Hf₃ZrO₈ (space group P1̄, #2), aluminum replacing zirconium (Al_Zr) / r2SCAN with HSE06 band edges / E_rel (e⁻ capture at q = 0): 1.29 eV